DFT results

| Crystal | Symmetry | Theory | Magnetic moment [μB per atom] |
|---|---|---|---|
| MnPt4 | P2/m | r²SCAN | 0.00 |